We ran EAM (force field) on fluorite-type AuAl2 (under uniaxial strain of +1.5% in the [001] direction, other dimensions fixed) and found that its E_strain is 0.623 meV/atom and its stress along the uniaxial loading direction (positive for tension) is 0.664 GPa.
When alpha-Ta5Si3 ((110) in-plane biaxial strain of +1%, no out-of-plane cell relaxation) is calculated with PET-MAD-S 1.6 (machine-learned potential), the E_strain is 4.228 meV/atom and the mean in-plane normal stress in the tension-positive convention is 4.264 GPa.
We ran GGA-PBEsol on ordered Sn0.125Ge0.125Si0.75 [Pm, No. 6] (-0.75% axial strain in the [010] direction) and found that its E_strain is 0.510 meV/atom and its stress along the uniaxial loading direction (positive for tension) is -0.969 GPa.
When pyrochlore Y2Ge2O7 [Fd-3m] (-1.2% uniaxial strain along [111]) is calculated with PET-MAD-S 1.6 (machine-learned potential), the E_strain is 1.616 meV/atom and the stress along the uniaxial loading direction (positive for tension) is -3.893 GPa.
When Cu6ZnBi [Pmm2, No. 25] ((010) biaxial strain, ε = -1%) is calculated with SevenNet-l3i5 (machine-learned potential), the E_strain is 0.926 meV/atom and the mean in-plane normal stress in the tension-positive convention is -1.010 GPa.
We ran PET-OMAD-S (machine-learned potential) on WTiO4 [Cmmm, No. 65] (+4.5% axial strain in the [100] direction) and found that its E_strain is 32.00 meV/atom and its stress along the uniaxial loading direction (positive for tension) is 20.93 GPa.
When alpha-quartz GeO2 ((0001) biaxial strain, ε = +2%) is calculated with SevenNet-0 (machine-learned potential), the E_strain is 2.096 meV/atom and the mean in-plane normal stress in the tension-positive convention is 1.139 GPa.
We ran r²SCAN on BaTeF6 [Fdd2] (+2% uniaxial strain along [010]) and found that its E_strain is 0.891 meV/atom and its stress along the uniaxial loading direction (positive for tension) is 1.259 GPa.
We ran PET-MAD-S 1.6 (machine-learned potential) on ordered BaZr0.5Ti0.5O3 [P4mm, No. 99] (+1% axial strain in the [100] direction) and found that its E_strain is 1.088 meV/atom and its stress along the uniaxial loading direction (positive for tension) is 2.470 GPa.
When gamma-In2S3 ((0001) biaxial strain, ε = +1%) is calculated with PET-OMat-S+D3(BJ) (machine-learned potential), the E_strain is 1.899 meV/atom and the mean in-plane normal stress in the tension-positive convention is 1.353 GPa.
When ordered Hf0.6Zr0.4N [C2/m, No. 12] (-1% axial strain in the [100] direction) is calculated with PET-MAD-S 1.6 (machine-learned potential), the E_strain is 0.962 meV/atom and the stress along the uniaxial loading direction (positive for tension) is -2.592 GPa.
When SnBi2Te4 [I-4m2] (-1% uniaxial strain along [001]) is calculated with rev-vdW-DF2, the E_strain is 0.987 meV/atom and the stress along the uniaxial loading direction (positive for tension) is -0.900 GPa.
We ran SevenNet-l3i5 (machine-learned potential) on an atomically thin sheet of MnNiP2S6 (-1% uniaxial strain along the shortest lattice vector) and found that its E_strain is 0.455 meV/atom and its uniaxial stress as force per unit width (positive for tension) is -0.484 N/m.
When ordered CuIn0.25Ga0.75O2 [C2/m, No. 12] ((001) in-plane biaxial strain of +1.6%, no out-of-plane cell relaxation) is calculated with DFT-LDA (remark: doubtful), the E_strain is 7.961 meV/atom.
We ran PET-OMat-S (machine-learned potential) on MnP-type NiSi [Pnma, No. 62] ((001) biaxial strain, ε = +1.6%) and found that its E_strain is 4.411 meV/atom and its mean in-plane normal stress in the tension-positive convention is 3.576 GPa.
When Ga2AlP3 [Cmc21, No. 36] ((100) biaxial strain, ε = +0.8%) is calculated with PET-OMat-S (machine-learned potential), the E_strain is 1.395 meV/atom and the mean in-plane normal stress in the tension-positive convention is 1.332 GPa.
We ran GGA-PBEsol on ordered In0.5Ga0.5P0.5Sb0.5 [Pmm2, No. 25] ((010) biaxial strain, ε = -0.8%) and found that its E_strain is 1.316 meV/atom and its mean in-plane normal stress in the tension-positive convention is -0.929 GPa.
We ran SevenNet-0 (machine-learned potential) on Li4CaCdGe2 [R-3m] (+1% biaxial strain in the (0001) plane) and found that its E_strain is 0.810 meV/atom and its mean in-plane normal stress in the tension-positive convention is 0.722 GPa.
When ordered Ge0.25Si0.75 [Cm, No. 8] ((001) biaxial strain, ε = -3%) is calculated with GGA-PBEsol (remark: doubtful), the E_strain is 25.58 meV/atom.
When Mo5Ag2 [Fmmm, No. 69] ((001) biaxial strain, ε = -2.25%) is calculated with EAM (force field), the E_strain is 19.75 meV/atom and the mean in-plane normal stress in the tension-positive convention is -8.939 GPa.
We ran GGA-PBE on Hf8O13 [R-3] (-0.8% biaxial strain in the (10-10) plane) and found that its E_strain is 1.385 meV/atom and its mean in-plane normal stress in the tension-positive convention is -1.796 GPa.
We ran GGA-PBEsol on ZrNb2MoN4 [P-3m1, No. 164] ((11-20) biaxial strain, ε = -1%) and found that its E_strain is 4.208 meV/atom and its mean in-plane normal stress in the tension-positive convention is -6.080 GPa.
We ran GGA-PBE on ordered Zn0.25Cd0.75O [P-43m, No. 215] ((001) biaxial strain, ε = -0.5%) and found that its E_strain is 0.143 meV/atom and its mean in-plane normal stress in the tension-positive convention is -0.275 GPa.
When TiO2 [P3221] (+0.75% biaxial strain in the (0001) plane) is calculated with rigid-ion Morse (force field), the E_strain is 0.509 meV/atom and the mean in-plane normal stress in the tension-positive convention is 0.569 GPa.
We ran GGA-PBE on LuSc3Ga2Al2O12 [R3, No. 146] (under uniaxial strain of +2.4% in the [0001] direction, other dimensions fixed) and found that its E_strain is 4.199 meV/atom and its stress along the uniaxial loading direction (positive for tension) is 5.185 GPa.
When 14H-SiC [P3m1, No. 156] ((10-10) in-plane biaxial strain of +1.5%, no out-of-plane cell relaxation) is calculated with CHGNet 0.3.0 (machine-learned potential), the E_strain is 6.542 meV/atom and the mean in-plane normal stress in the tension-positive convention is 5.992 GPa.
When ordered Mg0.75Zn0.25Te [P-43m, No. 215] ((111) biaxial strain, ε = +1%) is calculated with PET-OMat-S+D3(BJ) (machine-learned potential), the E_strain is 1.386 meV/atom and the mean in-plane normal stress in the tension-positive convention is 0.679 GPa.
We ran PET-OMat-S (machine-learned potential) on Ta3VO10 [Pm, No. 6] ((001) biaxial strain, ε = +3.6%) and found that its E_strain is 26.06 meV/atom and its mean in-plane normal stress in the tension-positive convention is 7.286 GPa.
We ran PET-OMAD-S (machine-learned potential) on Ti3N2O3 [Cm] (+1% biaxial strain in the (010) plane) and found that its E_strain is 1.968 meV/atom and its mean in-plane normal stress in the tension-positive convention is 2.829 GPa.
When AlN [Fm-3m] (-1% uniaxial strain along [111]) is calculated with MEAM (force field), the E_strain is 1.658 meV/atom and the stress along the uniaxial loading direction (positive for tension) is -6.230 GPa.
We ran GGA-PBE on ordered In0.5Al0.5As0.5Sb0.5 [Pmm2, No. 25] ((100) in-plane biaxial strain of +1.5%, no out-of-plane cell relaxation) and found that its E_strain is 4.318 meV/atom and its mean in-plane normal stress in the tension-positive convention is 1.566 GPa.
We ran PET-MAD-S 1.6 (machine-learned potential) on a sheet of Mo2SSe3 (+2% uniaxial strain in its plane, at right angles to a shortest lattice vector, other dimensions held) and found that its E_strain is 4.009 meV/atom and its uniaxial stress as force per unit width (positive for tension) is 2.047 N/m.